According to r²SCAN, a substitutional Al impurity at the Hf site (Al_Hf) in monoclinic hafnium dioxide (P21/c) (net spin 2 μB at charge +1 and 1 μB at charge 0) (remark: the same atoms are lower as another defect; one charge would lose its carrier to a band; such values missed their lab check) has an effective phonon energy (charge +1, along the +1/0 configuration coordinate) of 23 meV, a relaxation energy (charge 0, from the geometry of charge +1) of 0.65 eV, a Huang Rhys factor (charge 0, from the geometry of charge +1) of 16, an effective phonon energy (charge 0, along the +1/0 configuration coordinate) of 29 meV and an emission width at 0 K (electron capture at charge +1) of 0.41 eV.